{"formula": "VNi2Al3", "sg": "P4/mmm", "case": "neutral Al vacancy (13-fold site), 24-atom supercell", "xc": "DFT (r2SCAN)", "mean radial displacement of the defect's first coordination shell (positive outward) [Å]": -0.032, "maximum displacement of a host atom from its unrelaxed position [Å]": 0.069}
{"formula": "La2Cu3Ge", "sg": "Fmmm", "case": "neutral Ge on the Cu site (site 2 of 2), 36-atom supercell, referenced to the pure elements", "xc": "DFT (r2SCAN)", "energy of formation [eV]": -1.3}
{"formula": "Ca3SnSe4", "sg": "P4/mmm", "case": "(110) surface, 8.8 Å film", "xc": "hybrid DFT (HSE06)", "calculated direct gap E_g,dir [eV]": 1.380}
{"formula": "La2Au3GaAl4", "sg": "P-4m2", "case": "neutral La vacancy, 30-atom cell, from the pure elements", "xc": "PET-OMat-S (machine-learned potential)", "energy of formation [eV]": 3.8}
{"formula": "Ga7Te10", "sg": "R32", "case": "substitutional Li on the Te site (site 3 of 5), site fraction 1/20", "xc": "DFT (r2SCAN)", "lattice constant a [Å]": 14.69, "c [Å]": 17.84, "⟨d⟩ from the doped site to its 2 NNs [Å]": 2.803, "relative change in volume per atom [%]": 0.133}
{"formula": "Nb4AlC2", "sg": "Cmcm", "xc": "HSE03", "DOS near E_F (about ±0.4 eV) [states/eV per atom]": 0.361}
{"formula": "Li2HfTeO6", "sg": "R3", "case": "neutral Hf vacancy, 70-atom cell, from the pure elements", "xc": "DFT (LDA)", "remark": "doubtful: it includes the strain energy of another functional's geometry", "energy of formation [eV]": 18.5}
{"formula": "ScCuSnS3(110)", "sg": "Cmc2_1", "case": "film 3.6 angstroms in thickness", "xc": "hybrid DFT (HSE06)", "E_vac − E_CBM [eV]": 3.0}
{"formula": "Al2In4N4SbP", "sg": "Cm", "xc": "MACE-MPA-0 (machine-learned potential)", "transverse sound velocity v_t of the polycrystalline aggregate [km/s]": 2.379, "Debye temperature Θ_D from the average sound velocity [K]": 304.0}
{"formula": "ZrTeS2", "sg": "Pm", "xc": "r2SCAN+D3(BJ)", "DOS near E_F (about ±0.4 eV) [states/eV per atom]": 0.142, "enthalpy of mixing ΔH_mix from the P21/m end members ZrS3 and ZrTe3 [meV atom⁻¹]": 91.35}
{"formula": "Ga7AlSb8", "sg": "Cm", "case": "substitutional Sn on the Ga site (site 5 of 7), site fraction 1/21", "xc": "r2SCAN+SOC", "remark": "doubtful: it includes the strain energy of another functional's geometry", "ΔE_sub [eV]": 1.1}
{"formula": "Sc7Hf2", "sg": "P-31m", "case": "Y substituting for Sc (next to 2 Hf and 10 Sc), 14.3% Y", "xc": "r2SCAN+rVV10+SOC", "DOS near E_F (about ±0.4 eV) [states/eV per atom]": 1.457}
{"formula": "RhCo5Ni4", "sg": "P1", "case": "substitutional Pd on the Ni site (site 2 of 4), site fraction 1/12", "xc": "DFT (r2SCAN)", "lattice constant a [Å]": 4.341, "unit-cell edge length b [Å]": 5.022, "c [Å]": 5.638, "⟨d⟩ from the doped site to its 12 NNs [Å]": 2.559, "relative change in volume per atom [%]": 1.538}
{"formula": "ScPtNiSn", "sg": "F-43m", "case": "substitutional Mn on the Sc site, site fraction 1/8", "xc": "MACE-MPA-0 (machine-learned potential)", "ΔE_sub [eV]": 1.8}
{"formula": "K4MgCdSn2", "sg": "P-6m2", "xc": "PET-MAD-S 1.6 (machine-learned potential)", "formation enthalpy [eV per atom]": -0.2}
{"formula": "Pd3In", "sg": "Pmmn", "case": "substitutional Zn on the In site, site fraction 1/8", "xc": "DFT (r2SCAN)", "lattice constant a [Å]": 4.595, "unit-cell edge length b [Å]": 5.805, "c [Å]": 4.746, "⟨d⟩ from the doped site to its 12 NNs [Å]": 2.783, "relative change in volume per atom [%]": -1.050}